Compound, Symmetry, Case, Theory, E_vac − EF [eV]
HfTaRe intermetallic, Imma, (211) slab, r²SCAN, 3.94
CaCuGe2, Cmcm, (110) surface, r²SCAN, 3.15
Na8Cd intermetallic, I4/mmm, (100) slab, r2SCAN+rVV10, 2.70
Tm4ZrN5 (thulium zirconium nitride), I4/m, (001) slab, r²SCAN, 1.94
C1b CoMnSb(210) slab, -, -, r²SCAN, 4.42
LuCo3Be2 intermetallic, P6/mmm, (20-21) slab, GGA-PBEsol, 4.15
MnFe3 intermetallic, Pm-3n, (111) slab, r²SCAN, 3.97
Mn2Co3Al intermetallic, P-3m1, (10-12) slab, r²SCAN, 4.61